Simulation summary

| crystal | space group | system | functional | computed band gap [eV] | experiment |
|---|---|---|---|---|---|
| BeCdNBr | P3m1 | at 5 GPa | HSE06 hybrid DFT | 1.72 | - |
| 18H-silicon carbide | P3m1, #156 | +2% (11-20) biaxial strain | HSE06@PBE | 2.73 | unstrained SiC (4H): band gap = 3.2 eV (approximate value) |
| HfZr2TiSe8 | R3m | - | revTPSS | 0.00 | - |
| SnSiO₄ | Cmmm, #65 | - | HSE06 hybrid DFT | 4.00 | - |
| InAlN₂ | P3m1, #156 | pressurized to 1.5 GPa | B3LYP | 2.45 | Al0.5In0.5N (alloy, wurtzite, P63mc): optical gap = 2.56 eV (film, sputtered on sapphire, degenerate n-type 10^20-10^21 cm-3, Burstein-Moss shifted) |
| rock-salt silver(I) chloride | - | initial structure: rock salt | GW (G0W0@PBE) | 2.27 | band gap = 3.2 eV (298 K) |
| KBiRu₂O₆ | P4/mmm, #123 | - | HSEsol | 0.00 | - |
| TbN | Fm-3m | +1.6% uniaxial strain along [111] | DFT (PBE) | 0.00 | - |
| TaSn₃Se₈ | - | freestanding sheet, under an in-plane biaxial strain of +3% | DFT (PBEsol) | 0.00 | - |
| SrMg2N2 | P4mm | -1% uniaxial strain along [100] | B3LYP | 2.68 | - |
| SrZrN₂ | R-3m, #166 | -1.6% (0001) biaxial strain | BLYP | 0.30 | - |
| Si4Ge3C | P-43m | +3% uniaxial strain along [111] | DFT (PBE) | 0.00 | - |
| HfSi₅C₆ | P3m1, #156 | - | DFT (PBE) | 1.13 | - |
| InGa₂Sb₃ | I-4m2, #119 | +1.2% (100) biaxial strain | DFT (PBEsol) | 0.00 | - |
| Ba₂TiSnO₆ | Pmm2, #25 | -0.75% (001) biaxial strain | r2SCANh | 3.30 | - |
| GaAl₅P₃As₃ | P3m1, #156 | pressurized to 2 GPa | r2SCANh | 2.11 | - |